Computed values

potassium calcium lanthanum sulfide K3Ca2La3S8 (R-3m), element: Ca by r2SCAN, harmonic => one-dimensional root-mean-square displacement of calcium at 298 K from r2SCAN 0.117 Å